Calculated properties

## MgO (magnesium oxide) (Fm-3m), -0.8% uniaxial deformation along [111]
r2SCAN results
E(ε) − E(0): 0.780 meV per atom
uniaxial stress σ (positive in tension): -2.931 GPa

## Mg2ZnO3 (P-3m1), -1.2% biaxial strain in the (0001) plane
rigid-ion Morse (force field) results
E(ε) − E(0): 3.136 meV per atom
avg. in-plane stress (+ = tension): -4.565 GPa

## monoclinic cobalt monogermanide, +3% shear, axes [010] and [100]
MACE-MPA-0 (machine-learned potential) results
E(ε) − E(0): 3.422 meV per atom
shear stress τ: 2.755 GPa

## InGaZnO4 (IGZO) (R3m), -2.4% uniaxial deformation along [0001]
PBEsol results
E(ε) − E(0): 3.848 meV per atom
uniaxial stress σ (positive in tension): -4.176 GPa